- a 4-atom Pt cluster on Pt(111), unreacted with the surface: RPBE (remark: the same calculation in r2SCAN+rVV10 missed its lab check) energy of the heaped or upright form less the flat-lying form 0.25 eV
- Sb_4 adsorbed on a 2D h-BN monolayer, unreacted with the surface: r²SCAN+rVV10 (remark: this method missed its lab check) energy of the heaped or upright form less the flat-lying form -1.68 eV
- Sn_5/c-TaN(100) (clean surface, distorted cubic substrate), unreacted with the surface: RPBE (remark: the same calculation in r2SCAN+rVV10 missed its lab check; a soft, vacancy-free slab, unlike the real crystal) energy of the heaped or upright form less the flat-lying form 0.08 eV
- 4-atom Ta nanocluster on the CH3-capped Si(111) surface, one CH3 per top Si atom, unreacted with the surface: r²SCAN+rVV10 (remark: this method missed its lab check; may include a change of the surface itself; rests on an intact structure that is metastable against reacting with the surface) energy of the heaped or upright form less the flat-lying form -0.96 eV
- Ni_6 on single-layer WSe2, unreacted with the surface: DFT-PBEsol (remark: the same calculation in r2SCAN+rVV10 missed its lab check; the flat form isn't level) energy of the heaped or upright form less the flat-lying form -0.71 eV
- a 2-atom Au cluster on Ag(111), unreacted with the surface: DFT-PBEsol (remark: the same calculation in r2SCAN+rVV10 missed its lab check) energy of the heaped or upright form less the flat-lying form 1.26 eV
- cluster of 3 Ag atoms on TiN(111) where the next N layer is replaced in full by NH, unreacted with the surface: RPBE (remark: the same calculation in r2SCAN+rVV10 missed its lab check; an idealized termination) energy of the heaped or upright form less the flat-lying form 0.52 eV
- a 6-atom W cluster on bare β-Si3N4(0001), unreacted with the surface: HSE06+D3(BJ)//r²SCAN+rVV10 (remark: the same calculation in r2SCAN+rVV10 missed its lab check; rests on an intact structure that is metastable against reacting with the surface; the program warned about an electronic state; the surface is metastable, as it has a lower form; the flat form isn't level) energy of the heaped or upright form less the flat-lying form -0.65 eV
- a 5-atom W cluster on Ru(0001), unreacted with the surface: DFT-PBEsol (remark: the same calculation in r2SCAN+rVV10 missed its lab check) energy of the heaped or upright form less the flat-lying form 0.94 eV
- 5-atom Ta cluster on bare β-Mo2N(001), unreacted with the surface: DFT-PBEsol (remark: the same calculation in r2SCAN+rVV10 missed its lab check; rests on an intact structure that is metastable against reacting with the surface) energy of the heaped or upright form less the flat-lying form -0.08 eV
- a 6-atom Co cluster on bare WC(0001), ending in W, unreacted with the surface: r²SCAN+rVV10 (remark: this method missed its lab check; a larger cell may hold a lower, longer shape) energy of the heaped or upright form less the flat-lying form 1.18 eV
- manganese cluster containing 6 atoms, supported on copper(111), unreacted with the surface: RPBE (remark: the same calculation in r2SCAN+rVV10 missed its lab check) energy of the heaped or upright form less the flat-lying form 0.48 eV
- cluster of 5 Ag atoms on adsorbate-free Ge(100) in the p(2×2) buckled-dimer reconstruction, unreacted with the surface: r²SCAN+rVV10 (remark: this method missed its lab check; may include a change of the surface itself; an atom lies within the surface) energy of the heaped or upright form less the flat-lying form 0.70 eV
- adsorbed Cu5 cluster on Si0.5Ge0.5(100)-(2×1) with the dangling bond of each surface dimer atom saturated by one H, unreacted with the surface: r²SCAN+rVV10 (remark: this method missed its lab check; rests on an intact structure that is metastable against reacting with the surface) energy of the heaped or upright form less the flat-lying form 0.20 eV
- Sn_5 cluster on hydroxylated α-Al2O3(0001) with 15.3 bridging OH groups per nm², unreacted with the surface: DFT-PBEsol (remark: the same calculation in r2SCAN+rVV10 missed its lab check; may include a change of the surface itself; the flat form isn't level) energy of the heaped or upright form less the flat-lying form -0.69 eV
- Ni cluster with 6 atoms on a free-standing MoS2 single layer containing V_S at one in 16 top S sites, unreacted with the surface: r²SCAN+rVV10 (remark: this method missed its lab check; the flat form isn't level) energy of the heaped or upright form less the flat-lying form -0.26 eV
- Al_5/MgO(100) (clean surface), unreacted with the surface: rev-vdW-DF2 (remark: the same calculation in r2SCAN+rVV10 missed its lab check) energy of the heaped or upright form less the flat-lying form -0.27 eV
- platinum cluster containing 2 atoms, supported on aluminum(111), unreacted with the surface: RPBE (remark: the same calculation in r2SCAN+rVV10 missed its lab check) energy of the heaped or upright form less the flat-lying form 3.32 eV
- 5-atom Ta cluster on the bare m-HfO2(-111) surface, unreacted with the surface: rev-vdW-DF2 (remark: the same calculation in r2SCAN+rVV10 missed its lab check) energy of the heaped or upright form less the flat-lying form -1.12 eV
- Cu_4 on single-layer MoTe2, unreacted with the surface: r²SCAN+rVV10 (remark: this method missed its lab check) energy of the heaped or upright form less the flat-lying form 0.03 eV
- cluster of 6 Ir atoms on α-cristobalite SiO2(101) with 4.9 surface F per nm², unreacted with the surface: r²SCAN+rVV10 (remark: this method missed its lab check; rests on an intact structure that is metastable against reacting with the surface; the flat form isn't level) energy of the heaped or upright form less the flat-lying form -1.48 eV
- a 3-atom Cu cluster on bare GaAs(110), unreacted with the surface: rev-vdW-DF2 (remark: the same calculation in r2SCAN+rVV10 missed its lab check; an atom lies within the surface) energy of the heaped or upright form less the flat-lying form 0.08 eV
- Ir_2/IrO2(110) (clean surface), unreacted with the surface: RPBE (remark: the same calculation in r2SCAN+rVV10 missed its lab check; the thin slab distorts) energy of the heaped or upright form less the flat-lying form 1.44 eV
- Au_3/AlN(10-10) (clean surface), unreacted with the surface: DFT-PBEsol (remark: the same calculation in r2SCAN+rVV10 missed its lab check) energy of the heaped or upright form less the flat-lying form 0.53 eV